First-principles data

orthorhombic Al<sub>2</sub>MnB (001) surface [Pmmn, no. 59]
functional: r2SCAN
surface energy per unit area: 1.20 J m⁻²

monoclinic BeSrI<sub>4</sub> (001) surface [P2<sub>1</sub>/c, no. 14]
functional: r2SCAN+rVV10
surface energy per unit area: 0.15 J m⁻²

tetragonal V<sub>3</sub>Te<sub>2</sub> (001) surface [I4/mmm, no. 139]
functional: r2SCAN+rVV10
surface energy per unit area: 0.23 J m⁻²

hexagonal Ti<sub>3</sub>GeN<sub>2</sub> (10-10) surface [P6<sub>3</sub>/mmc, no. 194]
functional: r2SCAN
surface energy per unit area: 1.60 J m⁻²

orthorhombic Ga<sub>3</sub>CdY<sub>2</sub>Ge (010) surface [Cmmm, no. 65]
functional: r2SCAN
surface energy per unit area: 0.64 J m⁻²

trigonal Ga<sub>2</sub>Ru<sub>5</sub>Hf<sub>2</sub> (11-20) surface [P3m1, no. 156]
functional: r2SCAN
surface energy per unit area: 2.19 J m⁻²

W4C3O2 [R-3m], (11-23) surface
functional: r2SCAN
surface energy per unit area: 3.57 J m⁻²

NaBaSnSbO6 [F-43m], (110) surface
functional: r2SCAN
surface energy per unit area: 1.42 J m⁻²